oxygen interstitial near the heterointerface of an amorphous ZrO2 film on amorphous Al2O3, host: amorphous Al2O3, depth from interface 1: 1.5 Å, coordination at charge +2: 1 Al + 3 Zr, at charge -2: 3 Al + 1 Zr; DFT-HSE06 (remark: one site in one model; a metastable level; the glass itself may hold the carrier; includes a wider rearrangement of the stack; not converged with the cell's size; this method missed its lab check); thermodynamic charge-state transition energy (-1/-2) measured from the valence band top of amorphous ZrO2: 0.61 eV; energy from the -1/-2 transition level up to the amorphous ZrO2 CBM: 4.45 eV; thermodynamic charge-state transition energy (-1/-2) measured from the valence band top of amorphous Al2O3: 0.61 eV; energy from the -1/-2 transition level up to the amorphous Al2O3 CBM: 4.83 eV
an O vacancy with added F near the interface of amorphous ZrO2 on amorphous SiO2, 0.3 Å into the amorphous ZrO2 from interface 1; HISS (remark: one site in one model; the glass itself may hold the carrier; the same calculation in HSE06 missed its lab check); thermodynamic charge-state transition energy (+1/0) measured from the valence band top of amorphous ZrO2: 5.23 eV; thermodynamic charge-state transition energy (0/-1) measured from the valence band top of amorphous ZrO2: 5.62 eV